Computed values

Formula & Space group & Theory & Modulus of rigidity (Hill average) [GPa] & Polycrystalline Young's modulus (Hill) [GPa] & Highest Γ-point phonon frequency of the simulation cell [cm-1] & Enthalpy of mixing ΔH_mix from the F-43m end members AlN and AlP [meV per atom] & ν_VRH & Calculated Vickers hardness (empirical relation) [GPa] \\
\hline
Al4PN3 & P-43m & PET-OMat-S (machine-learned potential) & 82.82 & 210.8 & 562.6 & 271.3 & 0.273 & 12.51 \\